Calculated properties

With PBEsol, we obtain for half-Heusler NbRuSb (F-43m) a theoretical E_gap of 0.34 eV.
Calculations on the lutetium nickel arsenide LuNiAs (Cmcm) with PBE yield a cell volume per atom of 17.4 Å^3/atom.